Calculated properties

compound; system; functional; remark; result
amorphous HfO2/amorphous Al2O3 heterostructure; "interstitial H (charge +1; 0.7 Å into the amorphous HfO2 from the interface; nearest its centre are H at 0.0 Å, O at 1.0 Å and O at 1.6 Å) in a stack"; PBEsol on HSE06 geometries; "atoms' shifts narrowly missed their lab check; one small model of the interface; includes a wider rearrangement of the stack"; "initial-state O 1s binding-energy shift caused by the defect (one atom 1.0 Å from the defect's centre) 0.88 eV; initial-state O 1s binding-energy shift caused by the defect (one atom 1.6 Å from the defect's centre) 0.05 eV; initial-state Al 2p binding-energy shift caused by the defect (one atom 2.5 Å from the defect's centre) 0.30 eV; initial-state O 1s binding-energy shift caused by the defect (one atom 2.5 Å from the defect's centre) 0.18 eV; initial-state Hf 4f binding-energy shift caused by the defect (one atom 2.7 Å from the defect's centre, the lower in value of 2 sorts there) -0.07 eV; initial-state Hf 4f binding-energy shift caused by the defect (one atom 2.7 Å from the defect's centre, the higher in value of 2 sorts there) 0.25 eV"
Nb_3 on clean tetragonal W2N(001) (β-Mo2N structure); -; DFT (PBEsol); "the surface is metastable, as it has a lower form; the same calculation in r2SCAN+rVV10 missed its lab check; reactions weren't searched for, so a lower one may exist"; energy of a form that breaks surface bonds, relative to the lowest intact form -0.81 eV
OH-terminated a-SiO2, reconstructed, then dosed with HF at 0.7 nm⁻²; recoil ejection of Si(OH)2 from the surface, 16.64 eV kick of the Si(OH)2 group as a whole away from the surface along its normal, attached through 2 Si-O bonds, Si 2.52 Å below the topmost atom, 1.45 nm² cell at 0 K, one trajectory, fragment = kicked atoms with any co-departing ligands, minus dropped ones; r2SCAN molecular dynamics; a learned potential made the glass; "rise of the departing fragment (at 82.78 fs) 3.51 Å; rise of the departing fragment (at 103.35 fs) 4.00 Å; rise of the departing fragment (at 130.93 fs) 4.53 Å; rise of the departing fragment (at 162.43 fs) 5.02 Å"
monolayer InS (GaSe type) on monolayer SnSe2, parallel-stacked, AbC BccB; site letters run upward, cations lowercase and anions uppercase, layers constrained to equal in-plane lattice constants; rev-vdW-DF2; not checked against measurements; "valence band maximum relative to the vacuum above -6.203 eV; conduction band minimum relative to the vacuum above -5.508 eV"